Simulation summary

Within DFT (r2SCAN), the (101) surface of ScFe4Al8 (I4/mmm) is found to have a surface energy γ of 1.9 J/m². The (211) surface of Nb4CoSi (P4/mcc) (no spin) was studied in DFT (PBEsol), where its surface energy γ equals 2.6 J/m².